According to r2SCAN, Cu1 P1 Ta4 (P4/mcc) has a mean Bader basin volume (Ta) of 15.9 Å³, a mean Bader basin volume (Cu) of 14.2 Å³ and a mean Bader basin volume (P) of 15.7 Å³.